{"compound": "zinc-blende SiGe", "space_group": "F-43m", "system": "Re on Si's site, an ordered alloy, charge +1, spin 1, about Td symmetry, nucleus: Si with 4 Ge at 2.40 to 2.41 Å, 3.96 Å from the atom with the most spin, mean of 12 alike", "method": "DD-PBE0 on HSE06 geometries", "remark": "the isotropic part lacks core polarization", "²⁹Si isotropic hyperfine coupling constant [MHz]": -13.6, "A_dip(²⁹Si) (A∥ = A_iso + 2A_dip) [MHz]": -1.63}
{"compound": "aqueous oxidation of the Si-H bond of Si-H on the dimer of a nine-atom cage cut from Si(100) and capped with H (a cluster model of silicon) by peracetic acid with HF", "system": "3 more explicit waters, c(etchant) = 1 mol/L, etchant preassembled, oxidation in one step", "method": "r2SCAN-D4/SMD//B3LYP-D4", "remark": "this method missed its lab check; the change with temperature is unreliable; another saddle is lower in this method", "common logarithm of the transition-state theory (TST) rate per bond per second with 1 molar pre-associated etchant at 80 °C": -0.8}
{"compound": "amorphous In-Ga-Zn-O (In:Ga:Zn = 5:1:6)", "system": "In atom (bonded to 5 O at 2.09 to 2.26 Å), defect-free quenched configuration #7", "method": "r2SCAN with semicore states", "remark": "such values missed their lab check, which had only other elements; a learned potential made the glass; the sign means little, as η is near 1", "C_Q(¹¹⁵In) [MHz]": 273}
{"compound": "c-indium(III) oxide", "system": "titanium-zinc pair (Ti_In–Zn_In), charge +1, spin 1/2, on the In site with 6 O at a mean 2.19 Å and the In site with 6 O at a mean 2.19 Å, about C1 symmetry, nucleus: In with 6 O at 2.12 to 2.29 Å, 4.79 Å from the atom with the most spin", "method": "DD-PBE0 on HSE06 geometries", "remark": "a lower, rearranged state exists; the isotropic part lacks core polarization", "indium-115 isotropic HFC constant [MHz]": -43.7, "anisotropic ¹¹⁵In hyperfine interaction constant b (A∥ = a + 2b) [MHz]": 1.62}
{"compound": "single Cu adatom at a densely packed step edge of Ni(100)", "method": "RPBE", "remark": "the same calculation in r2SCAN+rVV10 missed its lab check on metal adatoms", "E_ads at the step foot (vs. free atom, negative = bound) [eV]": -3.100}
{"compound": "amorphous In-Ga-Zn-O (In:Ga:Zn = 4:2:3)", "system": "O atom (neighbours Ga at 1.84 Å (which has 4 O), Zn at 1.97 Å (4 O), In at 2.19 Å (5 O); 3.22 Å from the defect) at an O vacancy holding one H (charge 0; as H on metal; the missing O was bonded to 2 In and 2 Zn; nearest metals In at 1.9 Å, Zn at 2.2 Å, In at 2.3 Å, Zn at 2.3 Å and In at 3.3 Å)", "method": "HSE06 on r2SCAN geometries", "remark": "a learned potential made the glass; this form is never the stable one in HSE06", "l = 0 component of the spin population in the atom's PAW augmentation sphere [electrons]": 0.010, "atomic p spin population (PAW sphere) [electrons]": 0.070}
{"compound": "4H SiC (0001) slab with one H on every top Si atom", "system": "recoil ejection of SiH from the surface, 13.21 eV center-of-mass recoil of SiH along the outward normal, with its Si atom 1.49 Å below the highest atom and 3 Si-C bonds to the substrate, cell area 0.98 nm², T = 0 K, one trajectory", "method": "r2SCAN molecular dynamics", "restoring force on the SiH group at t = 5.9 fs [eV/Å]": 6.84, "restoring force on the SiH group at t = 12.59 fs [eV/Å]": 8.37, "restoring force on the SiH group at t = 21.03 fs [eV/Å]": 7.47, "restoring force on the SiH group at t = 34.53 fs [eV/Å]": 1.97, "restoring force on the SiH group at t = 54.03 fs [eV/Å]": 0.37, "restoring force on the SiH group at t = 76.53 fs [eV/Å]": 0.19}
{"compound": "gas-phase reaction Ru(C2H5)Cp(CO)2 + SiH(OSiH3)3 → RuH(C2H5)(CO)2 + Si(OSiH3)3(cyclo[CHCHCHCHCH])", "system": "second reactant: a molecular model of a hydride; surface modeled: silica", "method": "ωB97M-V//ωB97X-D3(BJ) (ωB97X-V for some structures)", "remark": "not checked against measurements", "H(products) − H(reactants) at 298 K [kJ/mol]": 153.4, "Gibbs free energy of reaction at 100 °C and 1 bar [kJ/mol]": 147.9, "Gibbs free energy of reaction at 200 °C and 1 bar [kJ/mol]": 146.0, "Gibbs free energy of reaction at 300 °C and 1 bar [kJ/mol]": 144.0, "Gibbs free energy of reaction at 400 °C and 1 bar [kJ/mol]": 141.9}
{"compound": "rupture of the silicon–oxygen bond of the low-k organosilicate model compound Si(CH3)(OH)2-OSiH3 by H3PO4 in an aqueous medium", "system": "extra explicit waters: 6, etchant: 1 M, mechanism: associative", "method": "ωB97M-V/SMD//B3LYP-D4", "remark": "this method missed its lab check", "Gibbs free energy of association of the separated reactants into the reactant complex at 25 °C [kJ/mol]": 13.6, "first transition-state Gibbs energy referenced to infinitely separated reactants (silicon–oxygen bond formation and 2 hydrogen transfers, 25 °C) [kJ/mol]": 69.5, "free energy of the second transition state (Si–O bond breaking) relative to the isolated reactants at 25 °C [kJ/mol]": 67.5, "G_rel of the product complex (25 °C, reference: infinitely separated reactants) [kJ/mol]": 29.4}
{"compound": "adsorbed MoOCl on the Si-terminated (110) surface of Mo3Si at a preadsorbed Si coverage of 14.8 atoms nm⁻²", "system": "A = 1.35 nm²", "method": "rev-vdW-DF2", "remark": "this method missed its lab check on clean surfaces; an adsorbed state may be short-lived; the layer has a lower arrangement that the search missed", "E_ads (negative if bound) [eV]": -5.15, "ΔE_ads relative to the clean surface (positive = weaker adsorption) [eV]": 0.06}
{"compound": "transition state 2 of the Hf(OH)F2-OHf(OH)3 + HF2⁻ reaction in aqueous solution (Hf–O scission, cluster model of HfO2)", "system": "3 further explicit waters, etchant at 1 mol/L, a path on which the metal first binds the new group; at this point: Hf-F forms and H transfer", "method": "B3LYP-D4/C-PCM", "Hf–O_LG distance (LG: leaving group) [Å]": 2.145, "absolute value of the imaginary frequency [cm^-1]": 135, "length of the forming Hf–F bond [Å]": 2.911, "∠(incoming group···central atom–leaving group) [degrees]": 65}
{"compound": "the reaction TiCpCl3* → TiCpCl2* + Cl* on Al-terminated Al3Ti(110) precovered with 2.9 CH3CH(CH2)CH3 per nm²", "system": "1.4 nm² cell", "method": "harmonic transition-state theory on RPBE//rev-vdW-DF2", "remark": "the layer rearranges into a higher form than its reference, and a lower one may exist; the search may have missed a lower arrangement of the layer; any barrier to entering the layer is left out; may be too fast, as any rise to the separated fragments isn't counted", "log₁₀ of the reaction probability per gas-surface collision at 300 °C, without blocking by the layer": -23.7}
{"compound": "(100) surface of LiF", "system": "ligand transfer F* + SiI(CH3)3 → I* + SiF(CH3)3, which hands I to a top Li atom (originally bonded to 5 F), cell area 1.18 nm²", "method": "rev-vdW-DF2//r2SCAN+rVV10", "remark": "not checked against measurements", "ΔE_ads before reaction (negative if bound) [eV]": -0.27, "energy of the adsorbed products relative to the separated reactants, before desorption [eV]": 0.23, "E_rxn for the most stable form of the surface found, isolated reactants to isolated products [eV]": 0.08}
{"compound": "rhombohedral LAO", "system": "interstitial silicon (Si_i) diffusion, path: the lowest for long-range travel, charge +4", "method": "DFT (r2SCAN)", "remark": "rough, as the host's stress is far from linear; depends on the cell's size; a rival form or path lies close; not checked against measurements", "migration energy E_m at ΔV/V_0 = -1.5% (hydrostatic) [eV]": 1.075, "migration energy E_m at ΔV/V_0 = +1.5% (hydrostatic) [eV]": 0.854, "hopping barrier for (001) biaxial strain of +2% [eV]": 1.070, "migration energy at -1% strain under uniaxial stress along [100], most favorable orientation [eV]": 1.057}
{"compound": "bare CoSi2(111) slab whose topmost trilayer is Si–Co–Si", "system": "N atom (in C8H24N4Ta; bonded to 2 C and Ta; one of 3 alike) of reacted Ta(NMe2)5 (split into C8H24N4Ta (on Co and Si) and C2H6N (on Si)), 0.91 nm⁻² coverage", "method": "RPBE ΔSCF on r2SCAN+rVV10 geometries", "remark": "not checked against measurements; other products may be lower", "core-level N 1s binding-energy shift (relative to N bonded to 2 C and Ta in gaseous Ta(NMe2)5, a mean over 5 such atoms, after adding the adsorbate-free surface's work function) [eV]": 0.26}
{"compound": "β-Si3N4(0001) terminated with 6.0 NH2/nm² and 6.0 NH/nm²", "system": "etch step (*N)2(*NH)SiF + HF(g) + HF(g) → (*N)(*NH)SiF2 + *NH + HF(g) (HF breaking the Si-N back bond (to *N), with a second HF as the proton's relay), cell area 1.50 nm²", "method": "RPBE//r2SCAN+rVV10", "remark": "r2SCAN+rVV10 missed its lab check on barriers; a barrierless path may exist; a better way to the gas may need less; a higher saddle may lie on the way; the saddle covers only part of the step", "overall activation barrier including product desorption (maximum energy increase from any state to a subsequent one) [eV]": 1.93}
{"compound": "rhombohedral BTO", "system": "rhodium on the titanium site", "method": "hybrid DFT (HSE06)", "remark": "a charge may not be stable; a further charge may be stable", "most positive thermodynamically stable charge state [e]": 2}
{"compound": "ZnO(0001) (wurtzite, hydroxylated, 5.6 bridging OH/nm²)", "system": "Cl atom (bonded to Zn of the surface; accepting an H bond from O) of reacted SiHCl3 (split into Cl2HSi (on O) and Cl (on Zn)), 0.92 nm⁻² coverage", "method": "r2SCAN on r2SCAN+rVV10 geometries", "remark": "the slab has an unscreened polarization field; other products may be lower", "atoms-in-molecules (AIM) charge on Cl in the ground state [e]": -0.71, "Bader charge on Cl in the core-hole state, including the charge of the hole [e]": 0.03, "Bader electrons gained by the adsorbate upon core-hole creation (overestimates the charge transfer)": 0.22}
{"compound": "melt-quenched amorphous InGaZnO4 (quench rate 270 K/ps)", "system": "O atom (bonded to 1 In and 3 Zn; 3.78 Å from the defect) at two interstitial H from a split H2 (charge 0; as one H on metal and a hydroxyl; the metals nearest to either H are Zn at 1.7 Å, In at 2.1 Å, Zn at 2.5 Å, Zn at 2.5 Å and In at 2.7 Å)", "method": "LAK on r2SCAN geometries", "remark": "such values missed their lab check; a learned potential made the glass", "¹⁷O quadrupole coupling C_Q (eQV_zz/h) [MHz]": 2.42}
{"compound": "gas-phase ion-pair formation e⁻ + SiF2(OtBu) → SiF(OtBu)⁺ + F⁻ + e⁻", "method": "CCSD(T)//ωB97X-D3(BJ)", "remark": "not checked against measurements", "thermodynamic threshold energy at 0 K [eV]": 10.29}
{"compound": "4H-SiC(1-100) with an overlayer of SiO2", "system": "O atom (bonded to 2 Si at 1.63 to 1.65 Å with an angle of 124°; 3.1 Å from the defect's centre; 0.3 Å into the amorphous SiO2 from the interface) at interstitial H (charge -1; 1.2 Å into the amorphous SiO2 from the interface) in a stack", "method": "PBEsol ΔSCF on HSE06 geometries", "remark": "atoms' shifts narrowly missed their lab check; one small model of the interface; its carriers may lie in a trap of the stack's own; atoms move off their sites; the H stays a proton, with its electrons on the stack's own atoms", "E_B − ⟨E_B⟩ for O 1s (average taken inside the amorphous SiO2 without the defect) [eV]": -1.00, "ΔE_init(O 1s) relative to the mean binding energy inside defect-free a-SiO2 [eV]": -0.28, "screening contribution to the O 1s binding-energy shift with respect to the average inside the a-SiO2 without the defect [eV]": -0.72}
{"compound": "bare NiAl(110)", "system": "ordered monolayer of the carboxylic acid C5H10O2 (R-COOH → RCOO* + ½ H2, R = butyl), 4.33 molecules per nm², 1 per cell", "method": "rev-vdW-DF2", "remark": "not checked against measurements", "energy change per molecule on reaction of the gas with the uncoated surface (negative if energy is released) [eV]": -1.79, "areal reaction energy ΔE/A (uncoated surface and gas as reference, ΔE < 0 favorable) [eV/nm²]": -7.7, "WF of the uncoated surface [eV]": 4.97}
{"compound": "bare Mo(110)", "system": "C atom (bonded to 3 H and Al) of intact adsorbed AlMeCl2, coverage 0.89 per nm²", "method": "r2SCAN ΔSCF on r2SCAN+rVV10 geometries", "remark": "not checked against measurements; at best metastable, as a reacted form is lower", "initial-state part of the C 1s shift (relative to C bonded to 3 H and Al in gaseous AlMeCl2, after adding the adsorbate-free surface's work function) [eV]": -0.42}
{"compound": "the intermediate in the aqueous cleavage of the W-O bond of WO2(OH)-OWO2OH (a cluster model of WO3) by F⁻", "system": "6 further explicit waters, etchant at 1 mol/L, a path on which the metal first binds the new group; at this point: with the bond whole and a new group other than water on the metal", "method": "ωB97M-V/SMD//B3LYP-D4", "WBI of the W–O bond to the leaving group": 0.76, "intrinsic atomic orbital (IAO) charge on the W center [e]": 2.08, "leaving-oxygen IAO charge [e]": -0.84, "Wiberg bond order of the new W–F bond": 0.32}